Calculated properties

[HSE06 ΔSCF on r2SCAN+rVV10 geometries] bare, unpassivated (001) surface of the monoclinic polymorph of HfO2, surface Hf atom (bonded to 5 O, and to F of the adsorbate; 0.9 Å below the adsorbate-free surface's top heavy atom) beside intact adsorbed SF6, surface coverage 0.95 nm⁻² (remark: its lab check passed, but had no case like this; the surface is metastable, as it has a lower form; less sure for a transition metal in a compound): core-level Hf 4f7/2 binding-energy shift (relative to the substrate's own line) = 0.13 eV
[PBEsol ΔSCF on r2SCAN+rVV10 geometries] bare (010) face of beta-Ga2O3, Hf atom (bonded to 3 N and C, and to 2 O of the surface) of intact adsorbed HfCp(NMe2)3, surface coverage 0.73 nm⁻² (remark: not checked against measurements; the surface is metastable, as it has a lower form; partly dissociated, with a bond stretched by over 18%; a bond of the surface opens; less sure for a transition metal in a compound): core-level Hf 4f7/2 binding-energy shift (relative to Hf bonded to 3 N and 5 C in gaseous HfCp(NMe2)3) = 1.99 eV
[r2SCAN ΔSCF on r2SCAN+rVV10 geometries] surface-hydroxylated m-ZrO2(-111) (4.5 OH_br/nm²), Hf atom (bonded to 4 I, and to 2 O of the surface) of intact adsorbed HfI4, surface coverage 0.75 nm⁻² (remark: not checked against measurements; a bond of the surface opens; less sure for a transition metal in a compound): core-level Hf 4f7/2 binding-energy shift (relative to Hf bonded to 4 I in gaseous HfI4) = -1.97 eV, initial-state part of the Hf 4f7/2 shift (relative to Hf bonded to 4 I in gaseous HfI4) = -1.14 eV, final-state (screening) part of the Hf 4f7/2 shift (relative to Hf bonded to 4 I in gaseous HfI4) = -0.83 eV
[RPBE ΔSCF on r2SCAN+rVV10 geometries] bare Cu(100), Hf atom (bonded to 3 N and 5 C) of intact adsorbed HfCp(NMe2)3, coverage 0.99 per nm² (remark: not checked against measurements; less sure for a transition metal in a compound): core-level Hf 4f7/2 binding-energy shift (relative to Hf bonded to 3 N and 5 C in gaseous HfCp(NMe2)3, after adding the adsorbate-free surface's work function) = 0.35 eV
[HSE06 ΔSCF on r2SCAN+rVV10 geometries] bare GaN(10-10) surface, Hf atom (bonded to 4 Cl, and to 2 N of the surface) of intact adsorbed HfCl4, surface coverage 1.01 nm⁻² (remark: not checked against measurements; less sure, as electrons probably drifted into a level that the hole pulls down; less sure for a transition metal in a compound): core-level Hf 4f7/2 binding-energy shift (relative to Hf bonded to 4 Cl in gaseous HfCl4) = -1.99 eV